tetragonal (P42/nmc) Hf0.75Zr0.25O2 with Ge on 6.25% of the cation sites, stress-free, one quasi-random Hf23Zr7Ge2O64 cell / HSE06 hybrid DFT (remark: not checked against measurements; the tetragonal cell is distorted, and is tetragonal only on average; the cell is held, and may deform if free) / average ion-clamped dielectric constant ε∞ 4.46
m-zirconia, N incorporated on the O sublattice adjacent to Sc incorporated on the Zr sublattice (N_O–Sc_Zr), charge +1, at a 3-fold site of O, C1 symmetry / PBEsol at r2SCAN's lattice / N–O bond length at the defect 1.379 Å
Zn(C2H5)(OH) + H2O → Zn(OH)2 + C2H6 (gas-phase protonolysis) / PBE0-D3(BJ)//ωB97X-D3(BJ) / H(products) − H(reactants) at 298 K -47.2 kJ/mol
NbN (niobium nitride) [#187], interstitial O diffusion, at the highest saddle for diffusion along [001], O next to 3 N and 6 Nb / r2SCAN meta-GGA / nearest O–N separation 2.07 Å / nearest O–Nb separation 2.23 Å / separation of the oxygen atom from the closest ideal O-neighboring nitrogen lattice site 1.72 Å / site-to-site distance d for the O jump 2.90 Å
amorphous SiO2 slab bearing 4.1 OH per square nanometer of surface, band of the Si-O stretch of OH bonded to Si (mixed with the bend of OH bonded to Si; Si-O stretch of O bonded to Hf and Si; the higher in wavenumber of 2 such; 2 modes per cell) at the reacting site before the step O-H* + (O)2Hf(C5H5)(NMe2)* → (O)3Hf(C5H5)* + HNMe2 (earlier: HfCp(NMe2)3 binds at O-H and loses NMe2 as HNMe2, then the grafted group loses NMe2 as HNMe2 to another O-H), 1.5 nm² cell / r2SCAN+rVV10 (remark: such values missed their lab check in r2SCAN+rVV10; one small patch, and a learned potential made the glass) / harmonic vibrational frequency of the band's lowest mode 973 cm⁻¹ / harmonic vibrational frequency of the band's highest mode 993 cm⁻¹ / ω_harm for an E-field along the surface normal 987 cm⁻¹ / harmonic vibrational wavenumber for polarisation in the surface plane 981 cm⁻¹
non-crystalline In-Zn oxide of metal composition In:Zn = 1:3, Zn atom (bonded to 4 O at 1.95 to 2.03 Å), defect-free, quenched sample 5 / r2SCAN meta-GGA (remark: such values missed their lab check; a learned potential made the glass; the sign means little, as η is near 1) / QCC C_Q for Zn-67 13.5 MHz / asymmetry parameter of the nuclear quadrupole interaction 0.98
Ge dangling bond (backed by two Si and one Ge) with added SH near the interface of SiO2 on relaxed Si0.25Ge0.75(001), 1.4 Å into the Si0.25Ge0.75 from interface 1 / HISS (remark: one site in one model; shallow levels aren't counted; a lower structure may be missing; its depth differs with its charge) / stable charge from the valence band maximum to the conduction band minimum of Si0.25Ge0.75 0.00 e
a Si vacancy with added H near the interface of SiO2 on the polar faces of 4H-SiC, 0.7 Å into the 4H-SiC from interface 1, the Si face, (0001), of 4H-SiC against SiO2 / r2SCAN meta-GGA (remark: one site in one model; a metastable level in HSE06; includes a wider rearrangement of the stack; a broken-symmetry spin state; the same calculation in HSE06 missed its lab check) / thermodynamic transition level ε(+1/0) relative to the 4H-SiC valence band maximum 0.29 eV